Task: estimate the r2SCAN+rVV10 result for Sr7Bi3N2 (Cmmm).
Answer: PDOS(EF) of strontium 4d orbitals per eV per atom of Sr 0.20, PDOS(EF) of bismuth 6s orbitals per eV per atom of Bi 0.045, PDOS(EF) of bismuth 6p orbitals per eV per atom of Bi 1.14 and PDOS(EF) of nitrogen 2p orbitals per eV per atom of N 0.42